{"formula": "BaLa₃O₂", "sg": "R3̄m, No. 166", "xc": "DFT (r2SCAN)", "D_calc [g/cm3]": 6.14, "E_coh per atom [eV/atom]": 5.08, "density of states at the Fermi energy [per eV per atom]": 0.53}
{"formula": "ZnInAsTe", "sg": "Pmn2₁, No. 31", "xc": "r2SCAN+rVV10", "net spin moment [μB per atom]": 0.0}
{"formula": "PrPd₂Hg₄Tl₃", "sg": "Amm2, No. 38", "xc": "r2SCAN+rVV10", "volume [Å3/atom]": 23}
{"formula": "Mg₂RhH₆", "sg": "Fm3̄m, No. 225", "xc": "r2SCAN+rVV10", "volume [Å3/atom]": 8}